Simulation summary

DFT-r2SCAN predicts that an O atom (neighbours Ga at 1.96 Å (which has 5 O), In at 2.07 Å (5 O), In at 2.08 Å (4 O); 3.39 Å from the defect) at an O vacancy (charge +1; the missing O was bonded to 2 In and 1 Ga; nearest metals In at 1.9 Å, In at 2.0 Å, Ga at 2.1 Å, Ga at 2.9 Å and In at 3.5 Å) in low-density amorphous InGaZnO4 (5.24 g/cm³) (remark: a learned potential made the glass; this form is never the stable one in HSE06) has a spin-up minus spin-down s-electron count in the atomic PAW sphere of 0.007 electrons and a p-electron spin moment of the atom within its PAW sphere of 0.056 electrons.